Relaxed structures from a DFT study of the gas-phase oxidative addition Ru(C2H5)Cp(CO) + PH3 → RuH(C2H5)(PH2)Cp(CO)

They can include metastable forms and fragments. Learned potentials proposed many of the starting structures.

A free molecule (8 C, 13 H, 1 O, 1 P and 1 Ru atoms, singlet), relaxed in ωB97X-D3(BJ):
24
pbc="F F F"
Ru -0.159 0.224 -0.649
C 0.319 -1.712 0.206
H 0.407 -2.475 -0.582
H 1.322 -1.609 0.646
C -0.671 -2.186 1.267
H -0.745 -1.49 2.117
H -1.688 -2.315 0.863
H -0.36 -3.164 1.676
C 0.396 1.015 1.395
H 0.827 0.386 2.172
C 1.132 1.744 0.419
H 2.216 1.776 0.323
C 0.193 2.415 -0.421
H 0.442 3.053 -1.268
C -1.123 2.1 0.036
H -2.055 2.476 -0.385
C -0.997 1.225 1.164
H -1.814 0.815 1.755
C -1.548 -0.788 -1.341
O -2.407 -1.412 -1.772
H -0.164 0.581 -2.183
P 1.656 -0.61 -1.97
H 2.176 0.597 -2.519
H 2.646 -0.647 -0.95

The reactants' complex (8 C, 13 H, 1 O, 1 P and 1 Ru atoms, singlet), relaxed in ωB97X-D3(BJ):
24
pbc="F F F"
Ru -0.162 0.275 -0.426
C 0.485 -1.633 0.27
H 1.448 -1.468 0.787
H 0.713 -2.341 -0.549
C -0.502 -2.311 1.22
H -0.101 -3.259 1.625
H -0.75 -1.668 2.081
H -1.452 -2.546 0.714
C 0.164 1.084 1.652
H 0.522 0.45 2.463
C -1.199 1.273 1.286
H -2.065 0.861 1.8
C -1.223 2.165 0.154
H -2.117 2.525 -0.353
C 0.113 2.493 -0.181
H 0.428 3.159 -0.983
C 0.983 1.811 0.747
H 2.07 1.884 0.783
C -1.492 -0.612 -1.346
O -2.32 -1.171 -1.922
P 1.273 -0.136 -2.074
H 0.893 -0.99 -3.13
H 1.793 0.919 -2.857
H 2.501 -0.765 -1.761
